Within G0W0@ωB97X-D3(BJ)//ωB97X-D3(BJ), gaseous GeMeI3 (name: triiodo(methyl)germane) is found to have an IE of occupied level 7, numbered from the top with degenerate levels merged of 15.2 eV and an IE of occupied level 8, numbered from the top with degenerate levels merged of 16.6 eV.
gaseous SiH2(iBu) (name: dihydrido(isobutyl)silicon) was studied in G0W0@ωB97X-D3(BJ)//ωB97X-D3(BJ) (remark: not checked against measurements), where its IE of occupied level 7, numbered from the top with degenerate levels merged equals 12.8 eV, its IE of occupied level 8, numbered from the top with degenerate levels merged equals 13.8 eV, its IE of occupied level 9, numbered from the top with degenerate levels merged equals 14.6 eV, its IE of occupied level 10, numbered from the top with degenerate levels merged equals 15.2 eV, its IE of occupied level 11, numbered from the top with degenerate levels merged equals 15.8 eV and its IE of occupied level 12, numbered from the top with degenerate levels merged equals 16.8 eV.
Within G0W0@ωB97X-D3(BJ)//ωB97X-D3(BJ), gaseous HfCpCl (name: chloro(cyclopentadienyl)hafnium) (remark: not checked against measurements; a ground state's spin is unsure; spin-contaminated) is found to have an IE of occupied level 7, numbered from the top with degenerate levels merged of 14.3 eV, an IE of occupied level 8, numbered from the top with degenerate levels merged of 18.1 eV, an IE of occupied level 9, numbered from the top with degenerate levels merged of 18.6 eV, an IE of occupied level 10, numbered from the top with degenerate levels merged of 23.1 eV, an IE of occupied level 11, numbered from the top with degenerate levels merged of 23.7 eV and an IE of occupied level 12, numbered from the top with degenerate levels merged of 27.6 eV.
gaseous NiPr (name: isopropylnitrene) was studied in G0W0@ωB97X-D3(BJ)//ωB97X-D3(BJ) (remark: not checked against measurements), where its IE of occupied level 7, numbered from the top with degenerate levels merged equals 14.3 eV, its IE of occupied level 8, numbered from the top with degenerate levels merged equals 14.9 eV, its IE of occupied level 9, numbered from the top with degenerate levels merged equals 15.4 eV, its IE of occupied level 10, numbered from the top with degenerate levels merged equals 16.1 eV, its IE of occupied level 11, numbered from the top with degenerate levels merged equals 16.5 eV and its IE of occupied level 12, numbered from the top with degenerate levels merged equals 18.4 eV.
Within G0W0@ωB97X-D3(BJ)//ωB97X-D3(BJ), gaseous MoO2Cl(OiPr) (name: chloro(isopropoxo)dioxomolybdenum) (remark: not checked against measurements) is found to have an IE of occupied level 7, numbered from the top with degenerate levels merged of 13.6 eV, an IE of occupied level 8, numbered from the top with degenerate levels merged of 14.3 eV, an IE of occupied level 9, numbered from the top with degenerate levels merged of 14.3 eV, an IE of occupied level 10, numbered from the top with degenerate levels merged of 14.5 eV, an IE of occupied level 11, numbered from the top with degenerate levels merged of 14.5 eV and an IE of occupied level 12, numbered from the top with degenerate levels merged of 14.7 eV.
gaseous Rh(SiH3)(CO)2 (name: dicarbonyl(silyl)rhodium) was studied in G0W0@ωB97X-D3(BJ)//ωB97X-D3(BJ) (remark: not checked against measurements), where its IE of occupied level 7, numbered from the top with degenerate levels merged equals 12.2 eV, its IE of occupied level 8, numbered from the top with degenerate levels merged equals 14.8 eV, its IE of occupied level 9, numbered from the top with degenerate levels merged equals 16.4 eV, its IE of occupied level 10, numbered from the top with degenerate levels merged equals 16.7 eV, its IE of occupied level 11, numbered from the top with degenerate levels merged equals 17.7 eV and its IE of occupied level 12, numbered from the top with degenerate levels merged equals 19.3 eV.
Within G0W0@ωB97X-D3(BJ)//ωB97X-D3(BJ), gaseous SiCpMe2 (name: (cyclopentadienyl)dimethylsilicon) (remark: not checked against measurements) is found to have an IE of occupied level 7, numbered from the top with degenerate levels merged of 12.8 eV, an IE of occupied level 8, numbered from the top with degenerate levels merged of 13.4 eV, an IE of occupied level 9, numbered from the top with degenerate levels merged of 13.7 eV, an IE of occupied level 10, numbered from the top with degenerate levels merged of 13.9 eV, an IE of occupied level 11, numbered from the top with degenerate levels merged of 14.0 eV and an IE of occupied level 12, numbered from the top with degenerate levels merged of 14.4 eV.
Within G0W0@ωB97X-D3(BJ)//ωB97X-D3(BJ), gaseous SiCl2(SH) (name: dichloro(sulfanyl)silicon) (remark: not checked against measurements) is found to have an IE of occupied level 7, numbered from the top with degenerate levels merged of 13.4 eV, an IE of occupied level 8, numbered from the top with degenerate levels merged of 13.7 eV, an IE of occupied level 9, numbered from the top with degenerate levels merged of 14.3 eV, an IE of occupied level 10, numbered from the top with degenerate levels merged of 15.1 eV, an IE of occupied level 11, numbered from the top with degenerate levels merged of 17.1 eV and an IE of occupied level 12, numbered from the top with degenerate levels merged of 17.5 eV.
Within G0W0@ωB97X-D3(BJ)//ωB97X-D3(BJ), gaseous GeMe3(vinyl) (name: trimethyl(vinyl)germane) is found to have an IE of occupied level 7, numbered from the top with degenerate levels merged of 14.5 eV, an IE of occupied level 8, numbered from the top with degenerate levels merged of 15.2 eV, an IE of occupied level 9, numbered from the top with degenerate levels merged of 16.4 eV and an IE of occupied level 10, numbered from the top with degenerate levels merged of 18.9 eV.
gaseous Ir(allyl)(CO)3 (name: (allyl)tricarbonyliridium) was studied in G0W0@ωB97X-D3(BJ)//ωB97X-D3(BJ) (remark: not checked against measurements), where its IE of occupied level 7, numbered from the top with degenerate levels merged equals 13.3 eV, its IE of occupied level 8, numbered from the top with degenerate levels merged equals 14.3 eV, its IE of occupied level 9, numbered from the top with degenerate levels merged equals 14.9 eV, its IE of occupied level 10, numbered from the top with degenerate levels merged equals 15.7 eV, its IE of occupied level 11, numbered from the top with degenerate levels merged equals 15.9 eV and its IE of occupied level 12, numbered from the top with degenerate levels merged equals 16.1 eV.
Within G0W0@ωB97X-D3(BJ)//ωB97X-D3(BJ), gaseous GeI2 (name: diiodogermylene) (remark: not checked against measurements) is found to have an IE of occupied level 7, numbered from the top with degenerate levels merged of 20.9 eV and an IE of occupied level 8, numbered from the top with degenerate levels merged of 21.8 eV.
gaseous Rh(acac)(C2H4) (name: (acetylacetonato)(ethylene)rhodium) was studied in G0W0@ωB97X-D3(BJ)//ωB97X-D3(BJ) (remark: not checked against measurements), where its IE of occupied level 7, numbered from the top with degenerate levels merged equals 11.0 eV, its IE of occupied level 8, numbered from the top with degenerate levels merged equals 11.3 eV, its IE of occupied level 9, numbered from the top with degenerate levels merged equals 12.5 eV, its IE of occupied level 10, numbered from the top with degenerate levels merged equals 12.7 eV, its IE of occupied level 11, numbered from the top with degenerate levels merged equals 13.2 eV and its IE of occupied level 12, numbered from the top with degenerate levels merged equals 13.7 eV.
Within G0W0@ωB97X-D3(BJ)//ωB97X-D3(BJ), gaseous InH2 (name: indium dihydride) (remark: not checked against measurements) is found to have an IE of occupied level 7, numbered from the top with degenerate levels merged of 25.0 eV.
gaseous GeF2(OH) (name: difluoro(hydroxo)germanium) was studied in G0W0@ωB97X-D3(BJ)//ωB97X-D3(BJ) (remark: not checked against measurements), where its IE of occupied level 7, numbered from the top with degenerate levels merged equals 15.4 eV, its IE of occupied level 8, numbered from the top with degenerate levels merged equals 15.7 eV, its IE of occupied level 9, numbered from the top with degenerate levels merged equals 16.2 eV, its IE of occupied level 10, numbered from the top with degenerate levels merged equals 16.8 eV, its IE of occupied level 11, numbered from the top with degenerate levels merged equals 17.5 eV and its IE of occupied level 12, numbered from the top with degenerate levels merged equals 17.8 eV.
gaseous MoOCl(NH2) (name: amidochlorooxomolybdenum) was studied in G0W0@ωB97X-D3(BJ)//ωB97X-D3(BJ) (remark: not checked against measurements; a ground state's spin is unsure), where its IE of occupied level 7, numbered from the top with degenerate levels merged equals 11.6 eV, its IE of occupied level 8, numbered from the top with degenerate levels merged equals 12.2 eV, its IE of occupied level 9, numbered from the top with degenerate levels merged equals 13.5 eV, its IE of occupied level 10, numbered from the top with degenerate levels merged equals 13.6 eV, its IE of occupied level 11, numbered from the top with degenerate levels merged equals 14.0 eV and its IE of occupied level 12, numbered from the top with degenerate levels merged equals 14.9 eV.
gaseous PH2(NCO) (name: (isocyanato)phosphine) was studied in G0W0@ωB97X-D3(BJ)//ωB97X-D3(BJ), where its IE of occupied level 7, numbered from the top with degenerate levels merged equals 16.9 eV and its IE of occupied level 8, numbered from the top with degenerate levels merged equals 17.8 eV.
Within G0W0@ωB97X-D3(BJ)//ωB97X-D3(BJ), gaseous SiCl2(OtBu) (name: (tert-butoxo)dichlorosilicon) (remark: not checked against measurements) is found to have an IE of occupied level 7, numbered from the top with degenerate levels merged of 12.1 eV, an IE of occupied level 8, numbered from the top with degenerate levels merged of 12.5 eV, an IE of occupied level 9, numbered from the top with degenerate levels merged of 12.7 eV, an IE of occupied level 10, numbered from the top with degenerate levels merged of 12.9 eV, an IE of occupied level 11, numbered from the top with degenerate levels merged of 13.2 eV and an IE of occupied level 12, numbered from the top with degenerate levels merged of 13.6 eV.
Within G0W0@ωB97X-D3(BJ)//ωB97X-D3(BJ), gaseous NBr (name: nitrogen monobromide) (remark: not checked against measurements) is found to have an IE of occupied level 7, numbered from the top with degenerate levels merged of 22.8 eV, an IE of occupied level 8, numbered from the top with degenerate levels merged of 27.5 eV and an IE of occupied level 9, numbered from the top with degenerate levels merged of 28.9 eV.
gaseous Sb(vinyl) (name: vinylantimony) was studied in G0W0@ωB97X-D3(BJ)//ωB97X-D3(BJ) (remark: not checked against measurements), where its IE of occupied level 7, numbered from the top with degenerate levels merged equals 14.1 eV, its IE of occupied level 8, numbered from the top with degenerate levels merged equals 15.1 eV, its IE of occupied level 9, numbered from the top with degenerate levels merged equals 15.6 eV, its IE of occupied level 10, numbered from the top with degenerate levels merged equals 16.4 eV, its IE of occupied level 11, numbered from the top with degenerate levels merged equals 17.2 eV and its IE of occupied level 12, numbered from the top with degenerate levels merged equals 19.2 eV.
Within G0W0@ωB97X-D3(BJ)//ωB97X-D3(BJ), gaseous APTES (name: (3-aminopropyl)triethoxysilane) is found to have an IE of occupied level 7, numbered from the top with degenerate levels merged of 11.9 eV, an IE of occupied level 8, numbered from the top with degenerate levels merged of 12.2 eV, an IE of occupied level 9, numbered from the top with degenerate levels merged of 12.6 eV, an IE of occupied level 10, numbered from the top with degenerate levels merged of 13.4 eV, an IE of occupied level 11, numbered from the top with degenerate levels merged of 13.7 eV and an IE of occupied level 12, numbered from the top with degenerate levels merged of 13.9 eV.
gaseous Rh(CNMe) (name: (methyl isocyanide)rhodium) was studied in G0W0@ωB97X-D3(BJ)//ωB97X-D3(BJ) (remark: not checked against measurements), where its IE of occupied level 7, numbered from the top with degenerate levels merged equals 13.9 eV, its IE of occupied level 8, numbered from the top with degenerate levels merged equals 16.2 eV, its IE of occupied level 9, numbered from the top with degenerate levels merged equals 18.3 eV, its IE of occupied level 10, numbered from the top with degenerate levels merged equals 24.6 eV and its IE of occupied level 11, numbered from the top with degenerate levels merged equals 29.3 eV.
Within G0W0@ωB97X-D3(BJ)//ωB97X-D3(BJ), gaseous NHBr2 (name: dibromoamine) is found to have an IE of occupied level 7, numbered from the top with degenerate levels merged of 16.7 eV.
gaseous Si(NH2)(NMe2)3 (name: aminotris(dimethylamino)silane) was studied in G0W0@ωB97X-D3(BJ)//ωB97X-D3(BJ), where its IE of occupied level 7, numbered from the top with degenerate levels merged equals 14.4 eV, its IE of occupied level 8, numbered from the top with degenerate levels merged equals 14.8 eV, its IE of occupied level 9, numbered from the top with degenerate levels merged equals 15.2 eV, its IE of occupied level 10, numbered from the top with degenerate levels merged equals 15.6 eV, its IE of occupied level 11, numbered from the top with degenerate levels merged equals 15.8 eV and its IE of occupied level 12, numbered from the top with degenerate levels merged equals 16.0 eV.
gaseous Ir(iPr-amd)(CO)2 (name: dicarbonyl(N,N'-diisopropylacetamidinato)iridium) was studied in G0W0@ωB97X-D3(BJ)//ωB97X-D3(BJ) (remark: not checked against measurements), where its IE of occupied level 7, numbered from the top with degenerate levels merged equals 11.2 eV, its IE of occupied level 8, numbered from the top with degenerate levels merged equals 11.8 eV, its IE of occupied level 9, numbered from the top with degenerate levels merged equals 12.3 eV, its IE of occupied level 10, numbered from the top with degenerate levels merged equals 12.6 eV, its IE of occupied level 11, numbered from the top with degenerate levels merged equals 12.9 eV and its IE of occupied level 12, numbered from the top with degenerate levels merged equals 13.1 eV.
Within G0W0@ωB97X-D3(BJ)//ωB97X-D3(BJ), gaseous Fe(chd)(CO)2 (name: dicarbonyl(1,3-cyclohexadiene)iron) (remark: not checked against measurements; a ground state's spin is unsure) is found to have an IE of occupied level 7, numbered from the top with degenerate levels merged of 11.9 eV, an IE of occupied level 8, numbered from the top with degenerate levels merged of 12.7 eV, an IE of occupied level 9, numbered from the top with degenerate levels merged of 13.8 eV, an IE of occupied level 10, numbered from the top with degenerate levels merged of 14.3 eV, an IE of occupied level 11, numbered from the top with degenerate levels merged of 14.4 eV and an IE of occupied level 12, numbered from the top with degenerate levels merged of 14.9 eV.
Within G0W0@ωB97X-D3(BJ)//ωB97X-D3(BJ), gaseous WCl2Br3 (name: tribromodichlorotungsten) (remark: not checked against measurements) is found to have an IE of occupied level 7, numbered from the top with degenerate levels merged of 11.5 eV, an IE of occupied level 8, numbered from the top with degenerate levels merged of 12.4 eV, an IE of occupied level 9, numbered from the top with degenerate levels merged of 12.7 eV, an IE of occupied level 10, numbered from the top with degenerate levels merged of 13.1 eV, an IE of occupied level 11, numbered from the top with degenerate levels merged of 13.5 eV and an IE of occupied level 12, numbered from the top with degenerate levels merged of 13.6 eV.
Within G0W0@ωB97X-D3(BJ)//ωB97X-D3(BJ), gaseous MoCl3(PMe3) (name: trichloro(trimethylphosphine)molybdenum) (remark: not checked against measurements; a ground state's spin is unsure) is found to have an IE of occupied level 7, numbered from the top with degenerate levels merged of 11.3 eV, an IE of occupied level 8, numbered from the top with degenerate levels merged of 11.6 eV, an IE of occupied level 9, numbered from the top with degenerate levels merged of 11.6 eV, an IE of occupied level 10, numbered from the top with degenerate levels merged of 11.7 eV, an IE of occupied level 11, numbered from the top with degenerate levels merged of 12.2 eV and an IE of occupied level 12, numbered from the top with degenerate levels merged of 12.4 eV.
Within G0W0@ωB97X-D3(BJ)//ωB97X-D3(BJ), gaseous Se(vinyl)2 (name: divinylselenium) is found to have an IE of occupied level 7, numbered from the top with degenerate levels merged of 15.8 eV, an IE of occupied level 8, numbered from the top with degenerate levels merged of 16.2 eV, an IE of occupied level 9, numbered from the top with degenerate levels merged of 18.3 eV and an IE of occupied level 10, numbered from the top with degenerate levels merged of 19.5 eV.
Within G0W0@ωB97X-D3(BJ)//ωB97X-D3(BJ), gaseous SiH2MeCl (name: chloro(methyl)silane) is found to have an IE of occupied level 7, numbered from the top with degenerate levels merged of 17.8 eV.
gaseous ClO3 (name: chlorine trioxide) was studied in G0W0@ωB97X-D3(BJ)//ωB97X-D3(BJ) (remark: not checked against measurements), where its IE of occupied level 7, numbered from the top with degenerate levels merged equals 19.0 eV, its IE of occupied level 8, numbered from the top with degenerate levels merged equals 19.4 eV, its IE of occupied level 9, numbered from the top with degenerate levels merged equals 19.6 eV, its IE of occupied level 10, numbered from the top with degenerate levels merged equals 20.4 eV, its IE of occupied level 11, numbered from the top with degenerate levels merged equals 22.6 eV and its IE of occupied level 12, numbered from the top with degenerate levels merged equals 23.6 eV.
Within G0W0@ωB97X-D3(BJ)//ωB97X-D3(BJ), gaseous AcOEt (name: ethyl acetate) is found to have an IE of occupied level 7, numbered from the top with degenerate levels merged of 14.3 eV, an IE of occupied level 8, numbered from the top with degenerate levels merged of 14.8 eV, an IE of occupied level 9, numbered from the top with degenerate levels merged of 15.6 eV, an IE of occupied level 10, numbered from the top with degenerate levels merged of 16.2 eV, an IE of occupied level 11, numbered from the top with degenerate levels merged of 16.9 eV and an IE of occupied level 12, numbered from the top with degenerate levels merged of 17.0 eV.
Within G0W0@ωB97X-D3(BJ)//ωB97X-D3(BJ), gaseous NbF5(NMe3) (name: pentafluoro(trimethylamine)niobium) (remark: not checked against measurements) is found to have an IE of occupied level 7, numbered from the top with degenerate levels merged of 15.0 eV, an IE of occupied level 8, numbered from the top with degenerate levels merged of 15.1 eV, an IE of occupied level 9, numbered from the top with degenerate levels merged of 15.4 eV, an IE of occupied level 10, numbered from the top with degenerate levels merged of 15.9 eV, an IE of occupied level 11, numbered from the top with degenerate levels merged of 16.3 eV and an IE of occupied level 12, numbered from the top with degenerate levels merged of 16.6 eV.